C4H4I2 in P-1 by HSE06+D3 -> theoretical band gap 3.7 eV